Calculated properties

Bi$_{18}$CIn$_4$NiZr$_{30}$ in P31m, (10$\bar{1}$0) surface plane, ISPIN = 1 / DFT (r2SCAN) / surface energy: 1.0 J m⁻²
KNa3Li2Sb2 in R-3m / r2SCAN+rVV10 / E$_f$: -0.6 eV atom⁻¹
CuLu$_2$NaSe$_4$ in P2/m, (001) surface plane / r2SCAN+rVV10 / ionization energy: 5.4 eV
Bi$_3$O$_6$Y in P$\bar{1}$ / r2SCAN+U / D$_{calc}$: 8.14 g/cm^3 / energy relative to competing phases: 67 meV atom⁻¹
Fe$_2$Ge$_2$La in I4/mmm, compare: mixture / RPBE / RPBE equilibrium volume: 18.74 Å^3/atom / energy of formation E$_f$ at the RPBE level: -0.413 eV atom⁻¹ / largest atomic magnetic moment calculated with the RPBE functional: 2.52 μ_B
I$_{24}$Mn$_{13}$Si$_2$ in P$\bar{3}$, (01$\bar{1}$1) surface plane / r2SCAN+U+rVV10 (remark: perhaps lowered by a distortion) / surface energy: 0.2 J m⁻²
Dy3GaO6 in Cmc21 / DFT (r2SCAN) / B$_0$: 157 GPa
NaGaTe₂ in #122 / DFT (r2SCAN) / calculated min. direct gap: 1.98 eV / calculated band gap with SOC: 1.81 eV
Si$_6$Ta$_2$Ti in P6$_2$22 / r2SCAN+rVV10 / shear modulus: 154 GPa / elastic modulus (E): 362 GPa
BiCa$_7$Ga$_{16}$S$_{16}$Se$_{16}$ in P2 / r2SCANh / D$_{calc}$: 4.14 g/cm^3 / energy relative to competing phases: 46 meV atom⁻¹
MgHfO3 in R-3, (0001) surface / the study of adsorption in HSE06+D4 (starting from r2SCAN's structures) / E$_{ads}$(F) from HSE06+D4: 2.06 eV
S$_{25}$V$_{13}$ in P$\bar{3}$ / DFT (r2SCAN) / E$_f$: -1.1 eV atom⁻¹
Bi$_3$CsHf$_3$Sn$_2$ in P6/mmm / r2SCAN+rVV10 / D$_{calc}$: 9.37 g/cm^3 / energy relative to competing phases: 114 meV atom⁻¹ / cohesive energy: 4.22 eV atom⁻¹ / N(E$_F$): 0.52 per eV per atom
AgBr$_8$C$_4$Hf$_8$ in P$\bar{3}$m1 / DFT-PBEsol / E$_f$: -1.1 eV atom⁻¹
CoBe12 in I4/mmm, (100) surface, no spin / DFT (r2SCAN) / surface energy: 1.8 J m⁻²
TiPt2Cd in I4/mmm, (112) surface / DFT (r2SCAN) (remark: on (112), with the saddle 0.02 eV below the gas) / r2SCAN E$_{act}$ for surface dissociation of H$_2$ (gas-phase initial state): 0 eV